Simulation summary

Task: estimate the r2SCAN meta-GGA result for the N_Ge point defect near the GeO₂/Ge(001) interface (z = 4.0 Å into Ge, with z = 0 at interface 1) (remark: one site in one model; one charge is only metastable; the same calculation in HSE06 missed its lab check).
Answer: 0/-1 CTL with respect to the VBM of Ge -0.14 eV

Task: estimate the HSE06 hybrid DFT result for interstitial H near the interface of HfO2 on Ge(001) (0.5 Å into the Ge from interface 2, the lower (001) face of Ge against HfO2, bonded to 1 O at charge +1, bonded to 1 O at charge -1) (remark: one site in one model; one charge is only metastable; its depth differs with its charge; this method missed its lab check).
Answer: +1/0 CTL with respect to the VBM of Ge 3.23 eV, EC − Et (+1/0, Ge) -2.57 eV, (+1/0) charge transition level above the VBM of amorphous HfO₂ 5.03 eV and E_CBM(a-HfO₂) − ε(+1/0) 0.53 eV